Calculated properties

Formula, Symmetry, Method, Result
BAl3As4, Amm2, DFT (PBEsol), density 3.958 g/cm³; mean distance to the nearest neighbour 2.277 Å; lattice constant a 3.847 Å; lattice constant b 7.751 Å; lattice constant c 11.02 Å; mean distance from the B site to its 4 nearest neighbours 2.204 Å
BiAs3Se2Te4, Imm2, r2SCAN meta-GGA, density 6.697 g/cm³; mean distance to the nearest neighbour 2.873 Å; lattice constant a 4.184 Å; lattice constant b 6.057 Å; lattice constant c 21.56 Å; mean distance from the As site to its 6 nearest neighbours 2.984 Å
ScB2N3, Cm, PBE+D3(BJ), density 3.535 g/cm³; mean distance to the nearest neighbour 1.578 Å; lattice constant a 10.53 Å; lattice constant b 2.673 Å; lattice constant c 7.406 Å; β of the conventional cell 101.8 °
SnYSbS4, I-4m2, DFT (PBE), density 4.328 g/cm³; mean distance to the nearest neighbour 2.739 Å; lattice constant a 5.595 Å; lattice constant c 11.22 Å; mean distance from the Y site to its 6 nearest neighbours 2.778 Å